Computed values

- amorphous SiO2 with 4.1 OH per nm², reaction [C4H10O3P]* + Mo(PhEt)2 → [C4H10O3P]Mo(PhEt)* + PhEt (Mo(PhEt)2 = bis(ethylbenzene)molybdenum) at a full inhibitor layer of butylphosphonic acid (bound by BuPO3H2 + OH* → PC4H10O3* + H2O; 3.4 per nm²), less one molecule per cell,, 1.45 nm² cell, gas at 10 Pa: transition-state theory on r²SCAN+rVV10 (remark: not checked against measurements; no saddle was found; one patch of a glass that a learned potential made; the products lie above the transition state; the slab has a lower form; with estimated vibrations) log10 of the reactive uptake coefficient at 250 °C -26.8
- gas-phase reaction In(OtBu)3 → In(OH)(OtBu)2 + Me2C=CH2: r²SCAN-D4//PBE0-D3(BJ) (remark: not checked against measurements) reaction enthalpy at 298 K 69.5 kJ mol⁻¹
- amorphous In-Ga-Zn oxide (In:Ga:Zn = 2:1:3), H atom (of a hydroxyl; nearest O at 0.974 and 2.93 Å; its O has Zn at 2.23 Å (which has 4 O), Zn at 2.28 Å (5 O), In at 2.35 Å (6 O), In at 2.44 Å (6 O)) at interstitial H (charge -1; as a hydroxyl; nearest metals Zn at 2.5 Å, Zn at 2.6 Å, In at 2.7 Å, In at 2.9 Å and Zn at 2.9 Å): HSE06 on r²SCAN geometries (remark: such values missed their lab check, which had only other elements; a learned potential made the glass; it may ionize in a larger cell; metals trap two of the electrons, and in HSE06 such forms are almost never as stable as charge +1) ²H C_Q 0.284 MHz, EFG asymmetry parameter η 0.02
- Mo(PF3)6/Mo3Si(110) (Si-terminated): RPBE//rev-vdW-DF2 (remark: the same calculation in rev-vdW-DF2 missed its lab check) ΔE_ads (negative for stable adsorption) 0.36 eV, ΔEf [Mo(s), HF(g), PH3(g), H2(g) reference] -7.58 eV
- an isolated pair of neutral Sr and Au atoms, lowest electronic state found: scalar-relativistic r²SCAN E(HOMO) at a distance of 2.4 Å -3.21 eV
- amorphous Ga-Zn oxide (Ga:Zn = 1:1), Ga atom (neighbours O at 1.83, 1.84 and 1.96 Å; nearest metal Zn at 3.02 Å; 1.87 Å from the defect) with the most spin in its sphere at an O vacancy (charge +1; the missing O was bonded to 2 Ga and 1 Zn; nearest metals Ga at 1.9 Å, Zn at 1.9 Å, Ga at 2.5 Å, Zn at 3.0 Å and Ga at 3.4 Å): HSE06 on r²SCAN geometries (remark: a learned potential made the glass; this form is never the stable one in HSE06) spin-up minus spin-down s-electron count in the atomic PAW sphere 0.094 electrons, α minus β p-electron population in the atom's PAW sphere 0.104 electrons, net spin of d character in the atom's projector augmented-wave sphere 0.011 electrons
- zinc blende GeSi, Se_Ge, ordered model, charge +1, 1 unpaired electron, no free-carrier scattering, 1e20 defects/cm³: PBEsol (partly with r²SCAN force constants) + T-matrix and Boltzmann transport (remark: the same calculation in r2SCAN missed its lab check on dopants that give free carriers; leaves out scattering by the defect's spin or reorientation; from a small supercell, whose images affect the defect strongly; the real, disordered material conducts heat much less well) κL (300 K, boundary MFP 20 nm) 7.66 W/m·K, κL (300 K, boundary MFP 100 nm) 15.7 W/m·K, κL (300 K, boundary MFP 1000 nm) 27.1 W/m·K
- InGaZnO4 (amorphous, low density, 4.75 g/cm³), O atom (bonded to 2 Ga and 1 Zn; 3.94 Å from the defect) at an O vacancy (charge +2; the missing O was bonded to 1 In, 1 Ga and 1 Zn; nearest metals Zn at 1.9 Å, In at 2.2 Å, Ga at 2.5 Å, Ga at 3.2 Å and Ga at 3.3 Å): r2SCAN (remark: not checked against measurements; a learned potential made the glass; without the cell's charged background, about 0.2 eV higher per unit of positive charge; with the core hole its sign may differ) initial-state O 1s core-level shift (CLS) from the mean O binding energy in the defect-free film 0.14 eV, defect-induced initial-state shift in the O 1s binding energy of the same atom 0.00 eV
- gas-phase dissociation ZrF(NMe2) → ZrF + NMe2: ωB97M-V//ωB97X-D3(BJ) (remark: not checked against measurements; a ground state's spin is unsure) bond strength (BDE, 0 K) 3.67 eV
- MoSi2 (I4/mmm), freestanding [001]-oriented nanowire, 1.02 nm in diameter,, 48 atoms per repeat, as Mo16Si32: RPBE on rescaled r²SCAN geometries DOS at EF 0.426 states/(eV atom)
- t-HfO2 (100) slab in vacuum (P42/nmc, 8 cation layers), indexed on a 3.6 × 3.6 × 5.2 Å cell, with 3 × (O added as a peroxide) on each face per 37 Å² cell: r²SCAN+rVV10 (remark: not checked against measurements; it may have no barrier to the lower form; only metastable; the k-mesh can miss a band edge) depth of the valence band maximum below the higher of the two surface vacuum levels 7.63 eV, E_vac − E_VBM at the surface with the lower E_vac 7.23 eV, electron affinity referenced to the higher of the slab's two vacuum levels 4.47 eV, electron affinity Eea of the termination with the lower vacuum energy 4.07 eV, calculated bandgap energy (counting any surface states) 3.17 eV
- the gas-phase reaction Hf(CH3O)3Cp + cyclo[OSiH2OSiH2OSiH2] → Hf(OSiH2OSiH2OSiH2(cyclo[CHCHCHCHCH]))(CH3O)3, second reactant: a molecular model of a siloxane ring of three Si; surface modeled: silica: ωB97M-V//ωB97X-D3(BJ) Eckart transmission coefficient for the highest-energy transition state at 100 °C 1, Eckart transmission coefficient for the highest-energy transition state at 200 °C 1, Eckart transmission coefficient for the highest-energy transition state at 300 °C 1, Eckart transmission coefficient for the highest-energy transition state at 400 °C 1
- amorphous phase of Al2O3, reaction Al-O + HBr → Al-Br + H-O of one molecule with one Al-O bond, at one 1.79 Å bond picked as typical, with the attacked Al bonded to 4 O, and the leaving O to 3 Al at angles of 125° and 134° to the bond: PBE0-D3(BJ) on r²SCAN+rVV10 geometries (remark: the same calculation in r2SCAN+rVV10 missed its lab check on reaction energies; a learned potential made the glass; other bonds change too; the search is unsure in glasses with a metal; the molecule falls apart with no barrier) ΔEr with respect to the isolated gas molecule and the empty glass host (exothermic if < 0) 2.76 eV
- freestanding (110)-oriented film of rocksalt MgO (Fm-3m, 10 cation layers thick), 2×2 cell, with 1 × (O replaced by 2 Cl) on each face per 50 Å² cell: r²SCAN+rVV10 (remark: not checked against measurements) E_surf (mean of both faces, relative to the crystal and free HCl and H2O at 0 K) 1.65 J m-2, energy relative to the bulk rock salt (Fm-3m) phase and free HCl and H2O at 0 K 255.9 meV per cation, reaction energy ΔEr of the pristine film with HCl, releasing H2O, per O replaced by 2 Cl (negative if favourable) -3.249 eV, abs. face-to-face vacuum-level offset 0.01 eV, Δ(E_vac − E_VBM) relative to the bare film (bulk VBM, mean of the two faces) 1.28 eV
- pseudomorphic Ni on W(100): rev-vdW-DF2 (remark: the same calculation in r2SCAN+rVV10 missed its lab check on wetting; the program warned about an electronic state) adsorption energy per atom of the first monolayer, free-atom reference (positive = exothermic) 5.68 eV
- gas-phase reaction SiClF3 → SiF3 + Cl: rev-vdW-DF2//PBE0-D3(BJ) reaction enthalpy at 298 K 469.0 kJ mol⁻¹
- surface reaction SiF2I* → SiFI* + F* on the Si-terminated PtSi(011) surface (axes b < a < c): RPBE//rev-vdW-DF2 (remark: not checked against measurements) reaction energy relative to isolated adsorbed species, without coadsorbate interactions -0.08 eV
- reaction of HF with YF2(H2O)–OY(OH)2(H2O) (model compound for Y2O3) that cleaves the Y–O linkage in aqueous solution, 3 further explicit waters, etchant at 1 mol/L, an alternative to the lowest path found, a path on which the metal first binds the new group: LC-ωPBE-D3(BJ)/SMD//B3LYP-D4 (remark: this method missed its lab check; the metal has fewer neighbors than in many solids, so may react far more easily than its film; the metal may hold too few waters; ωB97M-V's barriers on metals are below measured ones; forms with a further bridge, which can be much lower, were left out) maximum Gibbs energy rise from the reactants or any minimum to a later transition state at 25 °C 45.7 kJ mol⁻¹
- Mo growth on Mo(321) by thermal ALD, half-cycle A: MoO2Br2, half-cycle B: NH3, doses: 10 Pa for 2 s then 100 Pa for 10 s, with 5 s purges: a mean-field microkinetic model on r²SCAN+rVV10//rev-vdW-DF2 (worse than guessing on published processes) (remark: this model missed its lab check; every site acts as a step edge in the model; saturation is unsure, as dense layers rebuild the surface; no growth of Mo, with solid MoN favoured; that may be false, as this functional puts deposition too far uphill; not yet steady) net Mo deposition per ALD cycle at 200 °C 0.0073 atoms/nm²
- gaseous IF, name: iodine monofluoride: ωB97M-V without VV10//ωB97X-D3(BJ) (remark: not checked against measurements) isotropic static electronic polarizability 5.11 Å^3
- atomic hydrogen occupying a subsurface interstice of cobalt/silicon-terminated CoSi(100), the most weakly bound atom of an adsorbed layer of 10.3 H atoms/nm² (8 per cell), with the others left on the surface, most stable site 2.15 to 4.3 Å deep: r²SCAN+rVV10 on rescaled rev-vdW-DF2 geometries (remark: the same calculation in rev-vdW-DF2 missed its lab check on pure metals; the slab may have a lower magnetic state; metastable, as a structure with two adatoms bonded lies lower; reference state: metastable, as a structure with two adatoms bonded lies lower) energy referenced to hydrogen adsorbed on the surface 1.25 eV
- all-amorphous ZrO2-on-Al2O3 stack, O atom (bonded to 3 Zr at 2.07 to 2.21 Å; 5.8 Å into the amorphous ZrO2 from the interface) in a stack: HSE06 (remark: one small model of the interface) IAO atomic charge of oxygen in the electronic ground state -0.81 e
- fivefold site on the (01-12) surface of GaF3, ligand transfer F* + SiCl2(CH3)2 → Cl* + SiFCl(CH3)2, which hands Cl to a top Ga atom (originally bonded to 5 F), 2.01 nm² cell: transition-state theory on r²SCAN+rVV10 (remark: this method missed its lab check on barriers) log10(k/s⁻¹) from the adsorbed state at 150 °C 7.0, log10(k/s⁻¹) from the adsorbed state at 250 °C 8.0, log10(k/s⁻¹) from the adsorbed state at 350 °C 8.7
- monoclinic (P21/c) ZrO2 with Nd on 12.5% of the cation sites and compensating vacancies on 3.12% of the O sites, stress-free, one quasi-random Zr28Nd4O62 cell: PBEsol mean static dielectric constant at fixed strain 21.0, ε_min^S (static, smallest principal value) 17.9, middle principal static relative permittivity at fixed strain 21.6, maximum principal static dielectric constant, strain-clamped 23.4
- AlCl3/Ge(100) adsorption system, bare p(2×2) substrate with buckled dimers, coverage 0.78 per nm², intact: rev-vdW-DF2//r²SCAN+rVV10 (remark: the same calculation in r2SCAN+rVV10 missed its lab check) adsorption energy referenced to half a gas-phase Al2Cl6 molecule -0.92 eV
- Si (Fd-3m), (111) coherent twin boundary, under 3% compressive strain along the plane's normal, counting the work against that constant stress, repeated every 34 Å: HSE06 on r²SCAN geometries (remark: not checked against measurements) calculated bandgap of the fault-free crystal 0.846 eV
- pair of neutral Ga and Os atoms in vacuum, lowest electronic state found, relative to the separate atoms: scalar-relativistic r²SCAN (remark: not checked against measurements) interaction energy at a separation of 0.8 Å 463.3 eV, interaction energy at a separation of 0.9 Å 279.2 eV
- adsorbate reaction SiF* + H* ⟶ HF* + Si* on the (110) surface of tungsten: RPBE//rev-vdW-DF2 (remark: not checked against measurements) reaction energy relative to isolated adsorbed species, without coadsorbate interactions 1.97 eV
- the gas-phase reaction HCl + Si(OH)3(Si(OH)3) → SiH(OH)3 + SiCl(OH)3, second reactant: a molecular model of an oxygen vacancy, which is an Si-Si bond; surface modeled: silica: transition-state theory with Eckart tunneling on r²SCAN-D4//ωB97X-D3(BJ) (remark: not checked against measurements) log10(k∞/cm³ molecule⁻¹ s⁻¹) at 100 °C -20.6, log10(k∞/cm³ molecule⁻¹ s⁻¹) at 200 °C -19.2, log10(k∞/cm³ molecule⁻¹ s⁻¹) at 300 °C -18.2, log10(k∞/cm³ molecule⁻¹ s⁻¹) at 400 °C -17.5
- C diffusion along the coincidence interface of Rh(111) with Si-terminated 3C-SiC(111), matched at 4:3 surface cells, rotated by 30°, SiC strained by 0.7% and 0.7%: r2SCAN (remark: this method missed its lab check; an idealized interface) excess energy of C on a substitutional site over the most favorable C configuration there 1.19 eV, energy of interstitial C above the most favourable C configuration there 0.00 eV
- gaseous PdO(OH), name: hydroxooxopalladium: ωB97M-V//ωB97X-D3(BJ) (remark: spin-contaminated) O 2p AO contribution to the ionized MO (vertical ionization) 82 %, Pd 4d AO contribution to the ionized MO (vertical ionization) 17 %, root-mean-square radius of the orbital emptied on vertical ionisation 1.2 Å
- the gas-phase reaction Al(CH3)3 → Al(CH3)2 + CH3: optB88-vdW//PBE0-D3(BJ) (remark: not checked against measurements) reaction enthalpy at 298 K 326.1 kJ mol⁻¹